With HSE06, we obtain for monoclinic Br6SnSr5 (space group C2/m, No. 12) a computed band gap of 0.65 eV.